DFT results

* cleavage of hydrogen from surface-bound W(CH₃), with W(CH₂) and H both staying adsorbed, on tetragonal WSi₂(112) terminated by silicon: optB88-vdW//rev-vdW-DF2 (remark: the same calculation in rev-vdW-DF2 missed its lab check; the barrier may be too low, as DFT didn't follow the whole path) activation barrier from the adsorbed reactant 0.78 eV
* GeCl₃ + SiCl₄ abstraction channel of the gas-phase GeCl₄ + SiCl₃ reaction: transition-state theory with Eckart tunneling on r²SCAN-D4//ωB97X-D3(BJ) log10 of the rate constant in cm³ molecule⁻¹ s⁻¹ (100 °C, high-pressure limit) -14.9, log10 of the rate constant in cm³ molecule⁻¹ s⁻¹ (200 °C, high-pressure limit) -14.7, log10 of the rate constant in cm³ molecule⁻¹ s⁻¹ (300 °C, high-pressure limit) -14.6, log10 of the rate constant in cm³ molecule⁻¹ s⁻¹ (400 °C, high-pressure limit) -14.5
* dissociative (e,2e) ionization of gas-phase CF₃CH₂I to CH₂I⁺ and neutral CF₃, parent molecule: 1,1,1-trifluoro-2-iodoethane: CCSD(T)//ωB97X-D3(BJ) thermochemical threshold energy at 0 K 12.38 eV
* an isolated pair of neutral O and In atoms, lowest electronic state found, relative to the separate atoms: scalar-relativistic MP2 (remark: not checked against measurements) interaction energy (0.2 Å apart) 7386.5 eV, interaction energy (0.25 Å apart) 4566.3 eV, interaction energy (0.3 Å apart) 2986.3 eV, interaction energy (0.35 Å apart) 2061.0 eV, interaction energy (0.4 Å apart) 1483.6 eV, interaction energy (0.45 Å apart) 1088.2 eV